Calculated properties

## Sc$_3$Fe$_7$Co$_2$ [R-3m, #166]
r2SCAN meta-GGA results
heat of formation: -0.14 eV/atom

## HgIn2Se4 [I-4]
r2SCAN+SOC results
depth of the split-off band below the valence-band maximum: 0.35 eV
valence-band spin-splitting energy: 0.00 meV
conduction band spin-splitting energy: 0.00 meV